With r2SCAN molecular dynamics, we obtain for one impact of a neutral 8 eV He atom on bare (100) face of W (0° incidence along the surface normal, b = 1.29 Å and b = 1.64 Å for two top-layer W atoms, Ts = 0 K) (remark: one trajectory, not a mean) a kinetic energy of the reflected He of 7.24 eV, a share of its energy that the reflected He keeps of 90.6 %, an exit angle of the reflected He (from the normal) of 12 degrees and a scattering angle of the reflected He (from its incident direction) of 168 degrees.